Simulation summary

| Formula | Space group | Case | Method | Remark | Result |
|---|---|---|---|---|---|
| amorphous HfO2 film surface with an areal OH density of 6.7/nm² | - | reaction O-H* + Ru(EtCp)2 → O-Ru(EtCp)* + EtCpH (Ru(EtCp)2 = bis(ethylcyclopentadienyl)ruthenium) at a full inhibitor layer of acetylacetone (enol) (bound by Hacac + OH* → C5H7O2* + H2O; 3.3 per nm²), in-plane cell area 1.19 nm², pressure of the gas 10 Pa | transition-state theory on r²SCAN+rVV10 | not checked against measurements; a higher saddle may lie on the way; a surface atom is drawn up, over an unknown barrier; an unconfirmed saddle; one patch of a glass that a learned potential made; with estimated vibrations | log10 of the back-reaction rate constant in s⁻¹ at 250 °C 9.1; log10 of the reaction probability per surface collision at 250 °C -41.8 |
| α-cristobalite SiO2(101) with 4.9 single silanols per nm² | - | S atom (in C2H7HfO2S; bonded to H and Hf; accepting an H bond from O) of the adsorbed product of the step O-Hf(OMe)3* + H2S → O-Hf(OMe)2(SH)* + MeOH (earlier: Hf(OMe)4 monomer binds at O-H and loses OMe as MeOH), coverage 0.61 per nm² | r²SCAN on r²SCAN+rVV10 geometries | the product may have lower forms | Bader effective charge of sulfur in the ground state -0.59 e; S Bader charge (core-hole state, incl. hole charge) -0.30 e; Bader electrons gained by the adsorbate upon core-hole creation (overestimates the charge transfer) 0.14 |
| Ta on W's site beside O on Se's site in free-standing monolayer 2H-WSe2 | - | - | rev-vdW-DF2 | - | stable charge state at midgap Fermi level -1 e |
| 1,3-dimethylimidazol-2-ylidene adsorbed on TiN(111), with a full layer of NH in the places of the next N | - | associative (non-dissociative) adsorption at 1.08 nm⁻² | vdW-DF2 | not checked against measurements; an idealized termination | Ead (negative values indicate attraction to the surface) -0.56 eV |
| Cu2O(100) model of the Cu native oxide, with 5.6 bridging OH sites per nm² | - | reaction Ru(EtCp)(NC4H4) → Ru(NC4H4)* + EtCp* (Ru(EtCp)(NC4H4) = (ethylcyclopentadienyl)(pyrrolyl)ruthenium), supercell area of 1.43 nm² | HSE06-D3(BJ)//r²SCAN+rVV10 | r2SCAN+rVV10 missed its lab check on barriers | barrier height measured from the adsorbed state 3.83 eV; transition-state energy relative to the separated reactants 2.55 eV |
| wurtzite CdSe | P63mc | Sn on Se's site | r²SCAN+rVV10 with HSE06 band edges | - | ZPL for capture of a valence-band hole (initial charge state 0) 0.94 eV; relaxation energy for hole capture in charge state 0 0.32 eV; mean energy of the phonons coupled to hole capture by a centre of charge 0 14 meV; lower bound on the HR factor for hole capture at charge 0 22.4; classical energy barrier for hole capture by multiphonon emission at charge 0 0.30 eV; free-to-bound emission linewidth at 300 K (hole capture in charge state 0) 0.31 eV |
| product complex of the gas-phase ligand exchange Ir(EtCp)(chd) + Al(CH3)3 → Ir(CH3)(chd) + Al(EtCp)(CH3)2 | - | singlet; chd: 1,3-cyclohexadiene | ωB97X-D3(BJ) | - | Ir–C distance (bond broken in the reaction) 2.29 Å; bond order (Mayer) of the Ir–C bond broken on going from reactants to products 0.89; Al–C distance (bond broken in the reaction) 2.79 Å; bond order (Mayer) of the Al–C bond broken on going from reactants to products 0.11; Ir-C internuclear distance for the bond formed in going from reactants to products 2.08 Å; Ir-C MBO (bond formed on reaction) 0.97 |
| (100)-oriented silicon (2x1 reconstruction, each dimer atom passivated by one hydrogen atom) | - | ordered monolayer of the alkene C20H40 (Si-H* + R-CH=CH2 → Si-CH2CH2R*, R = octadecyl), 3.38 molecules/nm², 2 per cell | rev-vdW-DF2 | this kind of calculation missed its lab check; such tilts were far too large | average tail tilt angle from the surface normal 56 degrees |
| Mo(HCl)(NH2)Cl adsorbed on the Mo/N-terminated (001) surface of β-Mo2N | - | - | r²SCAN+rVV10//rev-vdW-DF2 | the same calculation in rev-vdW-DF2 missed its lab check; some starts fell apart, so it may be short-lived | formation energy ΔEf with respect to solid molybdenum and gaseous HCl, NH3 and H2 -2.81 eV |
| TiN(001)/a-HfO2/TiN(001) stack | - | added Al atom (bonded to 1 O at 1.86 Å and 4 N at 1.99 to 2.15 Å; 0.3 Å outside the electrode's outer plane) at Al on Ti's site (0.3 Å outside the electrode's outer plane) in a stack | PBEsol ΔSCF on r²SCAN geometries | atoms' shifts narrowly missed their lab check; one small model of the interface; the stack has a lower, rebuilt form; the oxide's binding energies are probably too high | XPS binding energy of Al 2p with respect to the Fermi level, calibrated to a single experimental line 74.75 eV |
| Ga1 In1 O4 Zn1 | P2/m | W–Zn complex (W_In–Zn_Ga), Ga and Zn ordered in rows, charge +2, on the In site with 6 O at 2.15 to 2.21 Å, atom: Zn with 5 O at 1.96 to 2.18 Å, part of the defect | r²SCAN ΔSCF | such values missed their lab check, which had only other elements | binding-energy shift of the Zn 2p photoemission peak from its position in the defect-free material 0.34 eV; Zn 2p BE shift due to initial-state effects, relative to the perfect lattice 0.41 eV; screening contribution to the Zn 2p binding-energy shift with respect to the pristine crystal -0.07 eV |
| surface decomposition of SiBrCl* to SiBr* + Cl* on the Si termination of tetragonal-phase MoSi2(112) | - | - | r²SCAN+rVV10//rev-vdW-DF2 | the same calculation in rev-vdW-DF2 missed its lab check | transition-state energy relative to the adsorbed reactant 0.35 eV |
| monoclinic ZrO2 | - | Zr-site Li (Li_Zr), charge -3, atom: O with 2 Zr at 1.97 to 2.05 Å and 1 Li at 2.02 Å, 2.0 Å from the defect | r²SCAN ΔSCF | such values missed their lab check | O 1s binding energy shift with respect to the corresponding site in the pristine bulk -1.14 eV; ΔEB(O 1s) relative to the perfect-crystal O site average -1.36 eV; O 1s BE shift due to initial-state effects, relative to the same lattice site in the pristine bulk -1.12 eV; screening contribution to the O 1s binding-energy shift with respect to the corresponding site in the pristine crystal -0.02 eV |
| missing O atom near the interface of amorphous Al2O3 with amorphous InGaZnO4 | - | 0.6 Å into the amorphous Al2O3 from interface 1, total charge +2, reaction: H in the O vacancy + H on a nearby anion → the vacancy + H2 | r²SCAN + harmonic transition-state theory | one path at one site in one model; only H's modes are counted; no tunnelling; not checked against measurements | forward H/D kinetic isotope effect at 125 °C 3.5; forward H/D kinetic isotope effect at 400 °C 2.3; hydrogen/deuterium rate ratio of the back reaction at 125 °C 2.1; hydrogen/deuterium rate ratio of the back reaction at 400 °C 2.0 |
| AlB2-type BaGa2 | P6/mmm | structure optimized with r2SCAN | r²SCAN + Boltzmann transport with a constant relaxation time | this method missed its lab check on Hall coefficients for a constant mean free path; the mean Hall coefficient's sign depends on the scattering that is assumed; so anisotropic that a polycrystal's value can lie far from the mean | ordinary Hall coefficient R0 at 295 K in a weak field parallel to a (negative for electron-like carriers) -11.4 ×10⁻¹⁰ m³/C; ordinary part of the weak-field Hall coefficient at 295 K for H//c (RH < 0 if electron-like) 36.8 ×10⁻¹⁰ m³/C; orientation-averaged normal Hall coefficient at 295 K (low field, negative for n-type conduction) 4.68 ×10⁻¹⁰ m³/C |
| Si2 W1 | I4/mmm | Sb substituting for Si at the (110) stacking fault, fault vector 1/4[1-11] | r2SCAN | - | antimony Bader net charge at the nearest site to the fault plane -0.05 e; nearest-neighbor distance of Sb on the site nearest the fault plane 2.645 Å; antimony Bader net charge away from the fault (bulk-like site) -0.04 e; Sb nearest-neighbour distance far from the fault plane 2.638 Å; relaxation volume Ω_rel in the bulk-like region distant from the fault 9.5 Å³ |